(01-12)-oriented InF3 surface, ligand transfer F* + SOCl2 → Cl* + SOFCl, which hands Cl to a top In atom (originally bonded to 6 F), 1.17 nm^2 surface supercell
functional: r²SCAN+rVV10
product-state length of the new Cl-In bond: 2.55 Å